DFT results

compound  symmetry  case  functional  remark  result
gas-phase dissociative ionization e⁻ + CoCp(CO)(SMe2) → Co(CO)(SMe2) + Cp⁺ + 2 e⁻  -  -  r²SCAN-D4//ωB97X-D3(BJ)  not checked against measurements; the double hybrid and the other functionals disagree; a ground state's spin is unsure  thermochemical threshold energy at 0 K 11.58 eV
amorphous indium gallium zinc oxide with an atomic ratio of In:Ga:Zn = 5:1:6  -  In atom (bonded to 6 O; 3.95 Å from the defect) at an O vacancy holding one H (charge -1; as H on metal; the missing O was bonded to 4 In; nearest metals In at 1.5 Å, In at 2.1 Å, In at 2.2 Å, In at 2.5 Å and Zn at 3.7 Å)  LAK on r²SCAN geometries  such values missed their lab check, which had only other elements; a learned potential made the glass; it may ionize in a larger cell; metals trap two of the electrons, and in HSE06 such forms are almost never as stable as charge +1  quadrupole coupling C_Q of ¹¹⁵In 167 MHz
SrTiO3–SrZrO3 perovskite superlattice with (110) orientation  -  cation planes per layer: 3 and 1, stress: zero, space group: P21, axes: pseudocubic with a ≤ b  DFT-PBEsol  not checked against measurements  lattice constant a 3.916 Å; lattice constant b 3.962 Å; lattice constant c 3.974 Å; volume per formula unit 61.66 Å³; mean bond angle at the anions that join octahedra 165.8 degrees; largest deviation of a cell angle from 90° 0.1 degrees
NbSi2  P6222  dissolved Zr, rich limits set by the pure elements or spontaneous vacancies, ignoring other compounds  DFT-r2SCAN  this method missed its lab check; this route is in doubt  equilibrium activation energy of diffusion by Nb vacancies, from its most stable site (Nb-rich) 8.71 eV; equilibrium activation energy of diffusion by Nb vacancies, from its most stable site (Si-rich) 7.10 eV